Task: estimate the DFT (r2SCAN) result for Cd2Ca3As4 (C2/m, No. 12).
Answer: average of the 4 shortest interatomic distances from the Cd site 2.721 Å

Task: estimate the hybrid DFT (HSE06) result for CdAg2GeSSe3 (Cm, No. 8).
Answer: average of the 4 shortest interatomic distances from the Cd site 2.663 Å

Task: estimate the hybrid DFT (HSE06) result for CdCaAs (C2/m, No. 12).
Answer: average of the 4 shortest interatomic distances from the Cd site 2.801 Å

Task: estimate the hybrid DFT (HSE06) result for ordered Cd0.4Zn0.6Se0.6Te0.4 (Cm, No. 8).
Answer: average of the 4 shortest interatomic distances from the Cd site 2.714 Å

Q: What does hybrid DFT (HSE06) give for ordered Ag2CdSi0.5Ge0.5Se2Te2 (C2, No. 5)?
A: The average of the 4 shortest interatomic distances from the Cd site is 2.749 Å.

Task: estimate the hybrid DFT (HSE06) result for CdBe2S3 (Cc).
Answer: average of the 4 shortest interatomic distances from the Cd site 2.507 Å

Task: estimate the rVV10 result for C4H4I2CdN2 (C2/c, No. 15).
Answer: average of the 4 shortest interatomic distances from the Cd site 2.730 Å

Task: estimate the DFT (r2SCAN) result for Zn3Cd5Se4Te4 (Cm).
Answer: average of the 4 shortest interatomic distances from the Cd site 2.748 Å

Task: estimate the DFT (r2SCAN) result for AlScCdSe2Te2 (C2, No. 5).
Answer: average of the 4 shortest interatomic distances from the Cd site 2.773 Å

Task: estimate the DFT (r2SCAN) result for Cd8SeS3Te4 (C2).
Answer: average of the 4 shortest interatomic distances from the Cd site 2.710 Å

Task: estimate the DFT (r2SCAN) result for ordered Cd0.5Zn0.5Te (Pm, No. 6).
Answer: average of the 4 shortest interatomic distances from the Cd site 2.824 Å